## BaSn2P2 in R-3m, no. 166
r2SCAN+rVV10 results
bulk modulus: 48 GPa

## WCoB in Pnma, no. 62
DFT (r2SCAN) results
bulk modulus: 357 GPa

## Tl2CoMnO6 in R3, no. 146
r2SCAN+U results
bulk modulus: 142 GPa

## KNa8V3O3S9 in Cc, no. 9
DFT (PBEsol) results
bulk modulus: 27 GPa

## CaNi2O4 in Pbcm, no. 57
DFT (r2SCAN) results
bulk modulus: 154 GPa

## NbV3O in P4/mmm, no. 123
DFT (PBEsol) results
bulk modulus: 235 GPa

## Pt2TiO6 in Pnn2, no. 34
DFT (r2SCAN) results
bulk modulus: 222 GPa

## ordered Cs2Si2Te1.5Se3.5 in Cc, no. 9
r2SCAN+rVV10 results
bulk modulus: 12 GPa

## TmCuAsO in P4/nmm
DFT (r2SCAN) results
bulk modulus: 93 GPa

## Ta5W2Mo2B2 in Cmmm
DFT (r2SCAN) results
bulk modulus: 267 GPa

## Li6C3Cl2 in C2/m, no. 12
DFT (PBEsol) results
bulk modulus: 30 GPa

## LiCaSn in P63/mmc
DFT (PBEsol) results
bulk modulus: 36 GPa